LAK on r²SCAN geometries predicts that a hydroxyl's O at interstitial H (charge +1) in amorphous 1:1:4 indium-gallium-zinc oxide (remark: such values missed their lab check; a learned potential made the glass; most sites include a lasting rearrangement of the glass) has a size of the quadrupole coupling C_Q of ¹⁷O, mean over the 5 sites where it's bonded to 3 Zn of 5.59 MHz.
DFT-r2SCAN gives a hydroxyl's O at interstitial H (charge -1; with two electrons trapped on metals) in amorphous In-Ga-Zn oxide (In:Ga:Zn = 1:3:6) (remark: such values missed their lab check; a learned potential made the glass; some sites may ionize in a larger cell; some sites include a lasting rearrangement of the glass; most sites are probably less stable than at charge +1) a ¹⁷O C_Q magnitude (mean of the 3 sites with 1 In and 2 Zn neighbors) of 5.37 MHz, a size of the quadrupole coupling C_Q of ¹⁷O, mean over the 4 sites where it's bonded to 2 Zn of 5.72 MHz and a size of the quadrupole coupling C_Q of ¹⁷O, mean over the 4 sites where it's bonded to 3 Zn of 5.77 MHz.
LAK on r²SCAN geometries predicts that the O atom (of those within 4 Å) whose 1s level changes most at interstitial H (charge -1) in amorphous ternary oxide containing gallium and zinc in a mole ratio of 1 to 2 (remark: such values missed their lab check; a learned potential made the glass; some sites include a lasting rearrangement of the glass; most sites probably have a lower form) has a mean abs(C_Q) of ¹⁷O over 29 sites of 3.85 MHz, a minimum magnitude of the ¹⁷O quadrupolar coupling constant C_Q over 29 sites of 1.23 MHz, a max abs(C_Q) of ¹⁷O over 29 sites of 6.06 MHz, a 1σ scatter of absolute ¹⁷O C_Q values over 29 sites of 1.45 MHz, a ¹⁷O C_Q magnitude (mean of the 6 sites with 2 Ga and 1 Zn neighbors) of 5.00 MHz and a ¹⁷O C_Q magnitude (mean of the 8 sites with 1 Ga and 2 Zn neighbors) of 5.03 MHz.
LAK on r²SCAN geometries gives a hydroxyl's O at an O vacancy holding two H (charge +2) in amorphous 3:1:2 indium-gallium-zinc oxide (remark: such values missed their lab check; a learned potential made the glass; some sites include a lasting rearrangement of the glass) a mean abs(C_Q) of ¹⁷O over 7 sites of 5.51 MHz, a minimum magnitude of the ¹⁷O quadrupolar coupling constant C_Q over 7 sites of 3.50 MHz, a max abs(C_Q) of ¹⁷O over 7 sites of 6.90 MHz and a 1σ scatter of absolute ¹⁷O C_Q values over 7 sites of 1.22 MHz.
DFT-r2SCAN predicts that the O atom (of those within 4 Å) whose 1s level changes most at an O vacancy holding one H (charge -1; with two electrons trapped on metals) in amorphous InGaZnO$_4$ with a low mass density of 5.24 g cm⁻³ (remark: such values missed their lab check; a learned potential made the glass; some sites may ionize in a larger cell; some sites include a lasting rearrangement of the glass; most sites are probably less stable than at charge +1) has a ¹⁷O C_Q magnitude (mean of the 4 sites with 2 In and 1 Ga neighbors) of 5.10 MHz, a ¹⁷O C_Q magnitude (mean of the 4 sites with 2 In and 2 Zn neighbors) of 2.51 MHz and an average absolute quadrupolar coupling constant C_Q of O-17, 5 sites bonded to 1 In, 1 Ga and 1 Zn of 4.81 MHz.
DFT-r2SCAN gives the O atom (of those within 4 Å) whose 1s level changes most at an O vacancy holding one H (charge -1; with two electrons trapped on metals) in amorphous 3:2:1 indium-gallium-zinc oxide (remark: such values missed their lab check; a learned potential made the glass; most sites may ionize in a larger cell; some sites include a lasting rearrangement of the glass; most sites are probably less stable than at charge +1) a size of the quadrupole coupling C_Q of ¹⁷O, mean over the 4 sites where it's bonded to 3 In of 5.01 MHz, a ¹⁷O C_Q magnitude (mean of the 3 sites with 3 In and 1 Zn neighbors) of 2.86 MHz and an average absolute quadrupolar coupling constant C_Q of O-17, 5 sites bonded to 1 In, 1 Ga and 1 Zn of 4.72 MHz.
DFT-r2SCAN gives the O atom (of those within 4 Å) whose 1s level changes most at an O vacancy (charge +2) in amorphous 3:1:1 indium-gallium-zinc oxide (remark: such values missed their lab check; a learned potential made the glass; some sites aren't minima in HSE06; some sites include a lasting rearrangement of the glass) a size of the quadrupole coupling C_Q of ¹⁷O, mean over the 4 sites where it's bonded to 3 In of 5.63 MHz, a size of the quadrupole coupling C_Q of ¹⁷O, mean over the 4 sites where it's bonded to 4 In of 2.67 MHz and an average absolute quadrupolar coupling constant C_Q of O-17, 5 sites bonded to 1 In, 1 Ga and 1 Zn of 4.07 MHz.
HSE06 on r²SCAN geometries predicts that a hydroxyl's O at interstitial H (charge -1; with two electrons trapped on metals) in amorphous ternary oxide containing indium and gallium in a mole ratio of 3 to 1 (remark: such values missed their lab check; a learned potential made the glass; most sites may ionize in a larger cell; some sites aren't minima in HSE06; some sites include a lasting rearrangement of the glass; most sites are probably less stable than at charge +1) has a size of the quadrupole coupling C_Q of ¹⁷O, mean over the 9 sites where it's bonded to 3 In of 4.28 MHz and a ¹⁷O C_Q magnitude (mean of the 4 sites with 1 In and 1 Ga neighbors) of 5.24 MHz.
HSE06 on r²SCAN geometries gives the O atom (of those within 4 Å) whose 1s level changes most at an O vacancy (charge 0) in amorphous ternary oxide containing indium and gallium in a mole ratio of 2 to 1 (remark: such values missed their lab check; a learned potential made the glass; some sites may ionize in a larger cell; some sites aren't minima in HSE06; some sites include a lasting rearrangement of the glass) a ¹⁷O C_Q magnitude (mean of the 8 sites with 3 In and 1 Ga neighbors) of 2.76 MHz, a size of the quadrupole coupling C_Q of ¹⁷O, mean over the 3 sites where it's bonded to 4 In of 3.42 MHz and a ¹⁷O C_Q magnitude (mean of the 5 sites with 1 In and 2 Ga neighbors) of 4.42 MHz.
HSE06 on r²SCAN geometries predicts that the O atom (of those within 4 Å) whose 1s level changes most at an O vacancy holding one H (charge +1) in amorphous ternary oxide containing indium and gallium in a mole ratio of 1 to 5 (remark: such values missed their lab check; a learned potential made the glass; some sites aren't minima in HSE06; some sites include a lasting rearrangement of the glass) has a mean abs(C_Q) of ¹⁷O over 24 sites of 5.44 MHz, a minimum magnitude of the ¹⁷O quadrupolar coupling constant C_Q over 24 sites of 1.82 MHz, a max abs(C_Q) of ¹⁷O over 24 sites of 7.02 MHz, a 1σ scatter of absolute ¹⁷O C_Q values over 24 sites of 1.30 MHz, a size of the quadrupole coupling C_Q of ¹⁷O, mean over the 11 sites where it's bonded to 3 Ga of 5.66 MHz and a ¹⁷O C_Q magnitude (mean of the 10 sites with 1 In and 2 Ga neighbors) of 5.96 MHz.
DFT-r2SCAN gives the O atom (of those within 4 Å) whose 1s level changes most at an O vacancy holding one H (charge -1; with two electrons trapped on metals) in amorphous ternary oxide containing indium and zinc in a mole ratio of 1 to 1 (remark: such values missed their lab check; a learned potential made the glass; most sites may ionize in a larger cell; some sites aren't minima in HSE06; most sites are probably less stable than at charge +1) a mean abs(C_Q) of ¹⁷O over 18 sites of 3.02 MHz, a minimum magnitude of the ¹⁷O quadrupolar coupling constant C_Q over 18 sites of 1.89 MHz, a max abs(C_Q) of ¹⁷O over 18 sites of 4.86 MHz, a 1σ scatter of absolute ¹⁷O C_Q values over 18 sites of 0.77 MHz, a ¹⁷O C_Q magnitude (mean of the 8 sites with 2 In and 2 Zn neighbors) of 2.87 MHz and a ¹⁷O C_Q magnitude (mean of the 3 sites with 3 In and 1 Zn neighbors) of 2.61 MHz.
DFT-r2SCAN predicts that the O atom (of those within 4 Å) whose 1s level changes most at an O vacancy holding one H (charge +1) in amorphous In-Zn oxide (In:Zn = 1:2) (remark: such values missed their lab check; a learned potential made the glass; some sites include a lasting rearrangement of the glass) has a mean abs(C_Q) of ¹⁷O over 21 sites of 3.08 MHz, a minimum magnitude of the ¹⁷O quadrupolar coupling constant C_Q over 21 sites of 1.20 MHz, a max abs(C_Q) of ¹⁷O over 21 sites of 5.63 MHz, a 1σ scatter of absolute ¹⁷O C_Q values over 21 sites of 1.43 MHz, a ¹⁷O C_Q magnitude (mean of the 4 sites with 2 In and 1 Zn neighbors) of 4.91 MHz and a ¹⁷O C_Q magnitude (mean of the 7 sites with 2 In and 2 Zn neighbors) of 2.16 MHz.
LAK on r²SCAN geometries gives the O atom (of those within 4 Å) whose 1s level changes most at an O vacancy (charge +2) in amorphous 2:1:3 indium-gallium-zinc oxide (remark: such values missed their lab check; a learned potential made the glass; some sites include a lasting rearrangement of the glass) a mean abs(C_Q) of ¹⁷O over 30 sites of 2.70 MHz, a minimum magnitude of the ¹⁷O quadrupolar coupling constant C_Q over 30 sites of 1.00 MHz, a max abs(C_Q) of ¹⁷O over 30 sites of 5.82 MHz, a 1σ scatter of absolute ¹⁷O C_Q values over 30 sites of 1.29 MHz, a ¹⁷O C_Q magnitude (mean of the 3 sites with 3 In and 1 Zn neighbors) of 1.90 MHz and an average absolute quadrupolar coupling constant C_Q of O-17, 5 sites bonded to 1 In, 1 Ga and 2 Zn of 2.58 MHz.
DFT-r2SCAN gives the O atom (of those within 4 Å) whose 1s level changes most at an O vacancy holding one H (charge +1) in amorphous 4:1:1 indium-gallium-zinc oxide (remark: such values missed their lab check; a learned potential made the glass; some sites include a lasting rearrangement of the glass) a ¹⁷O C_Q magnitude (mean of the 3 sites with 3 In and 1 Zn neighbors) of 2.11 MHz and a size of the quadrupole coupling C_Q of ¹⁷O, mean over the 4 sites where it's bonded to 4 In of 2.03 MHz.
HSE06 on r²SCAN geometries predicts that the O atom (of those within 4 Å) whose 1s level changes most at an O vacancy holding two H (charge 0) in amorphous 1:3:2 indium-gallium-zinc oxide (remark: such values missed their lab check; a learned potential made the glass; some sites aren't minima in HSE06; some sites include a lasting rearrangement of the glass) has a mean abs(C_Q) of ¹⁷O over 8 sites of 4.36 MHz, a minimum magnitude of the ¹⁷O quadrupolar coupling constant C_Q over 8 sites of 2.78 MHz, a max abs(C_Q) of ¹⁷O over 8 sites of 5.61 MHz and a 1σ scatter of absolute ¹⁷O C_Q values over 8 sites of 1.05 MHz.
DFT-r2SCAN gives the O atom (of those within 4 Å) whose 1s level changes most at an O vacancy (charge 0) in amorphous Ga-Zn oxide (Ga:Zn = 1:1) (remark: such values missed their lab check; a learned potential made the glass; some sites include a lasting rearrangement of the glass) a mean abs(C_Q) of ¹⁷O over 32 sites of 4.23 MHz, a minimum magnitude of the ¹⁷O quadrupolar coupling constant C_Q over 32 sites of 1.46 MHz, a max abs(C_Q) of ¹⁷O over 32 sites of 6.36 MHz, a 1σ scatter of absolute ¹⁷O C_Q values over 32 sites of 1.45 MHz, a ¹⁷O C_Q magnitude (mean of the 10 sites with 2 Ga and 1 Zn neighbors) of 5.08 MHz and a ¹⁷O C_Q magnitude (mean of the 6 sites with 2 Ga and 2 Zn neighbors) of 2.33 MHz.